First-principles data

compound	system	method	remark	result
O vacancy near the amorphous SiO2/amorphous InGaZnO4 interface	site with 1 Ga and 2 In neighbors in amorphous InGaZnO4, 1.3 Å away from interface 1	HSE06	one site in one model; one charge is only metastable; the glass itself may hold the carrier; not converged with the cell's size; a lower structure may be missing; this method missed its lab check; includes rebonding	vertical transition level relative to the a-InGaZnO4 valence band maximum, q = +1 → +2 1.11 eV; relaxation energy after the vertical transition from charge +1 to +2 2.34 eV; mass-weighted structural difference between the equilibrium geometries in charge states +2 and +1 18.7 amu^½ Å
O vacancy near the amorphous Al2O3/amorphous InGaZnO4 interface	distance to interface 2 = 6.6 Å, in a-InGaZnO4, nearest neighbors 2 × Ga, 1 × In, 1 × Zn	HSE06	one site in one model; one charge is only metastable; the glass itself may hold the carrier; includes a wider rearrangement of the stack; not converged with the cell's size; a lower structure may be missing; this method missed its lab check; includes rebonding	vertical transition level relative to the a-InGaZnO4 valence band maximum, q = +1 → +2 1.32 eV; relaxation energy after the vertical transition from charge +1 to +2 1.44 eV; mass-weighted structural difference between the equilibrium geometries in charge states +2 and +1 24.1 amu^½ Å
an O vacancy near the interface of amorphous HfO2 on amorphous InGaZnO4	6.4 Å into the amorphous InGaZnO4 from interface 1, at a site bonded to 1 Ga + 2 In + 1 Zn	HSE06	one site in one model; one charge is only metastable; the defect moves or rebonds away from this site; not converged with the cell's size; a lower structure may be missing; this method missed its lab check; includes rebonding	vertical transition level relative to the a-InGaZnO4 valence band maximum, q = +1 → +2 1.21 eV; mass-weighted structural difference between the equilibrium geometries in charge states +2 and +1 25.1 amu^½ Å